## Y3CuPd2In3 in P-6, #174
r²SCAN results
mean atomic volume: 21.5 A^3/atom

## YPd2P2 in P4/mmm, #123
HSE03+SOC results
mean atomic volume: 16.5 A^3/atom

## TiSnS4 in P3m1, #156, (0001) biaxial strain, ε_∥ = -3%, ε_⊥ = 0
HSE06+D3(BJ) results
theoretical min. direct gap: 1.272 eV

## TiAgF6 in P-1, +0.5% biaxial strain in the (001) plane
LDA results
net magnetization: 0.12 Bohr magnetons per atom

## ordered Zn0.25Hg0.75S in R3m, #160
PBEsol results
polycrystalline shear modulus in the Voigt-Reuss-Hill approximation: 18.04 GPa
E_VRH: 49.40 GPa
elastic stiffness constant C11: 87.85 GPa
elastic stiffness constant C12: 47.40 GPa
elastic stiffness constant C13: 47.55 GPa
elastic stiffness constant C33: 108.8 GPa

## AgGaSSe in I212121
LDA results
mean atomic volume: 22.0 A^3/atom

## Na3NbSe4 in I-43m
r²SCAN results
electron effective mass: 0.96 m_0

## EuMg2Au in Cmcm, #63
r2SCAN+SOC results
DOS within ~0.2 eV of E_F: 1.103 states/eV per atom
maximum atom-resolved spin moment: 6.503 Bohr magnetons
max. abs. orbital moment on a single atom: 0.288 Bohr magnetons